First-principles data

1. wurtzite aluminum nitride in P63mc, #186, sheared by +3% between the [1-100] and [11-20] axes: PET-OMat-S (machine-learned potential) energy relative to the unstrained cell 3.713 meV/atom, shear stress 3.713 GPa
2. orthorhombic Ag2CuAl3 in Cmmm, #65, in the Ru2CuAl3 lattice: DFT-LDA density of states within about 0.2 eV of the Fermi level 0.291 states/eV per atom
3. trigonal In3Al3Sb2As4 in P3m1, #156, external pressure of 1 GPa: HSE06 hybrid DFT calculated band gap 0.9 eV
4. monoclinic In3GaP2Sb2 in Cm, #8, external pressure of 3 GPa: SG4 lowest optical phonon at the zone centre (negative if imaginary) 19.45 cm⁻¹
5. GdSiO in C2/m: TM net moment 0.0 μB per atom
6. trigonal GaB2NP2 in P3m1, #156: PET-OMAD-S (machine-learned potential) shear modulus (Hill average) 116.4 GPa, Young's modulus (Hill average) 281.2 GPa, elastic constant C11 330.1 GPa, elastic constant C12 76.30 GPa, elastic constant C13 62.75 GPa, elastic constant C33 380.0 GPa
7. tetragonal NiIn2 in P4/mmm, #123: BEEF-vdW elastic constant C13 47.95 GPa, elastic constant C33 126.7 GPa, elastic constant C44 24.36 GPa, Poisson's ratio (Hill average) 0.298, longitudinal speed of sound in a polycrystal 3.796 km/s, transverse speed of sound in a polycrystal 2.037 km/s
8. monoclinic germanium ditelluride in P21/c, #14, external pressure of 3 GPa: rVV10 density of states within about 0.4 eV of the Fermi level 0.371 states/eV per atom
9. YIn4N5 in I-4m2: HSE06 hybrid DFT energy of formation -0.2 eV per atom
10. orthorhombic Sc4Sb3Se in Cmmm, #65: r²SCAN+SOC density of states within about 0.2 eV of the Fermi level 0.301 states/eV per atom
11. orthorhombic strontium orthosilicate in Fddd, #70: HSE06 hybrid DFT calculated smallest direct gap 5.929 eV
12. tetragonal TaV3Pd4 in I4mm, #107: DFT (PBEsol) energy of formation -0.2 eV per atom